Compound	Symmetry	System	Functional	Ionization energy [eV]
tetragonal LuOBiS2	No. 129	nanosheet, 2 ML	r²SCAN+D3(BJ)	4.9
α-platinum dioxide	No. 164	nanosheet, 4 ML	PBE+D3(BJ)	6.9